First-principles data

crystal, symmetry, system, method, remark, result
Y4Ir4Ga, C2/m, "neutral Ga-on-Ir antisite (10-fold site), 27-atom cell, from the pure elements", r²SCAN+SOC, doubtful: it includes the strain energy of another functional's geometry, defect formation energy 0.8 eV
(1 1 0) tetragonal Ba5Ga surface, "P4/mmm, #123", 8.8 Å thin film, PBEsol, -, work function 2.5 eV
monoclinic Y2Pd2Si, "C2/m, #12", -, LDA, -, density of states within about 0.4 eV of the Fermi level 0.645 states/eV per atom
Mo2Ta3NbAl2C6, Pm, -, BEEF-vdW, -, calculated band gap 0.0 eV
Sc4TiN4, I4/m, "W substituting for Sc, 1 in 16", PBEsol, -, density of states within about 0.4 eV of the Fermi level 0.400 states/eV per atom
(0 1 0) orthorhombic HfPt3Pd4 surface, "Immm, #71", 4.0 Å thin film, TM, doubtful: it includes the strain energy of another functional's geometry, surface energy 2.4 J/m²
TiRu3Al2, -, "(010) film, approx. thickness: 13 Å, orientation: {110} (parent cubic basis), substitution: Ge for outermost Al", HSE03, -, density of states within about 0.2 eV of the Fermi level 0.296 states/eV per atom
(1 1 0) tetragonal Hf5NbFe4 surface, "P4/mmm, #123", 8.8 Å thin film, HSE06, -, work function 4.3 eV